With r²SCAN, we obtain for the La2RhSn4 (110) surface in #38 (8.1 Å film) a WF of 3.6 eV. With HSE06, we obtain for a (10-10) film of V6Au (about 10 Å thick ({541} on the underlying cubic axes), with Nb for the outermost V) a WF of 4.1 eV. With vdW-DF3-opt1, we obtain for the (110) surface of V3Ru2 in P4/mmm (4.2 Å film) a WF of 4.8 eV. Calculations on the (100) surface of Mg3Hf2TaN6 in C2/m (19.9 Å film) with r²SCAN+SOC yield a WF of 2.1 eV. With r²SCAN, we obtain for the Ru2RhPt (110) surface in #99 (5.7 Å film) a WF of 5.0 eV. Calculations on the Nb8Fe (001) surface in #69 (20.5 Å film) with PBEsol yield a WF of 4.6 eV. With HSE06, we obtain for the Ir2Zn2B (100) surface in #127 (8.5 Å film) a WF of 4.2 eV. Calculations on a (100) film of TaRuRhGe (about 8 Å thick) with PBEsol yield a WF of 4.6 eV. With r²SCAN, we obtain for the Nb2Sn (001) surface in #139 (13.6 Å film) a WF of 3.6 eV. Calculations on the Ta11Nb (010) surface in #65 (20.9 Å film) with HSE06 yield a WF of 4.9 eV. With HSE06, we obtain for a (11-20)-oriented slab of BaLa3 (about 11 Å thick, with Sr for the outermost Ba) a WF of 2.8 eV. Calculations on a sheet of Hf2PSe2 in R-3m (3 layers) with LDA (remark: doubtful) yield a WF of 5.5 eV. Calculations on a two-dimensional crystal of HfSbSe4 in #12 (2 layers) with HSE06+D3(BJ) (remark: doubtful) yield a WF of 5.8 eV. Calculations on the HfTaCN (11-20) surface in #166 (4.8 Å film) with HISS yield a WF of 3.6 eV. With MGGAC, we obtain for the Bi2SbTe (11-20) surface in #166 (6.9 Å film) a WF of 4.6 eV. With vdW-DF-cx, we obtain for the (110) surface of RuFeIrSi in F-43m (8.3 Å film) a WF of 4.8 eV.